r2SCAN gives rock salt ZnO (-1% uniaxial strain along [111]) a wavenumber of the lowest-lying optical phonon at the Brillouin zone centre (negative if imaginary) of 242.6 cm-1, a direction-averaged optical dielectric constant of 4.756, a directionally averaged long-wavelength refractive index of 2.181 and a linear birefringence (e-ray index minus o-ray index) of -0.010. In the lab, unstrained ZnO (P63mc) shows a refractive index of 1.99 (powder, at 589 nm, average index). In the lab, unstrained ZnO (hexagonal, P63mc) shows a size of the birefringence of 0.016 (at 589 nm). In the lab, unstrained ZnO (wurtzite, P63mc) shows an electronic permittivity of 3.75.
PET-OMAD-S (machine-learned potential) predicts that Ba2AuO2Br in R-3m, #166 has a wavenumber of the lowest-lying optical phonon at the Brillouin zone centre (negative if imaginary) of 38.50 cm-1, a directionally averaged lattice thermal conductivity κL at 300 K of 2.115 W m⁻¹ K⁻¹, a lattice thermal conductivity κ⊥ (normal to c) at 300 K of 2.305 W m⁻¹ K⁻¹, a κL along the c axis at 300 K of 1.734 W m⁻¹ K⁻¹ and a κl,avg (300 K, no isotope scattering) of 2.121 W m⁻¹ K⁻¹.
PET-MAD-S 1.6 (machine-learned potential) gives Ga2Al3P5 in I-4m2 (on the lattice of Ga2Al3As5) a wavenumber of the lowest-lying optical phonon at the Brillouin zone centre (negative if imaginary) of 78.12 cm-1.
MACE-MPA-0 (machine-learned potential) gives ZrGeTe in P4/nmm a wavenumber of the lowest-lying optical phonon at the Brillouin zone centre (negative if imaginary) of 87.60 cm-1.
PBEsol predicts that HfZrMoRh in F-43m, #216 has a wavenumber of the lowest-lying optical phonon at the Brillouin zone centre (negative if imaginary) of 157.8 cm-1, a dimensionless electron–phonon coupling λel-ph of 0.415 and an electron mean free path (EMFP) at 300 K of 7.890 nm.
MACE-MPA-0 (machine-learned potential) predicts that ZnTa2O6 in Imm2, #44 has a wavenumber of the lowest-lying optical phonon at the Brillouin zone centre (negative if imaginary) of 74.19 cm-1.
r2SCAN gives Ca2CdSeO6 in R3 (on the lattice of Ca2CdTeO6) a wavenumber of the lowest-lying optical phonon at the Brillouin zone centre (negative if imaginary) of 103.3 cm-1, a direction-averaged optical dielectric constant of 4.219 and a directionally averaged long-wavelength refractive index of 2.054.
r2SCAN gives HfV2C2 in R-3m, #166 a wavenumber of the lowest-lying optical phonon at the Brillouin zone centre (negative if imaginary) of 141.6 cm-1.